Simulation summary

- D019 Co<sub>3</sub>Pt, (10-10)-oriented surface: r2SCAN meta-GGA WF 4.96 eV
- Zr<sub>6</sub>O<sub>2</sub>N (#162), (0001)-oriented surface: r2SCAN meta-GGA WF 3.83 eV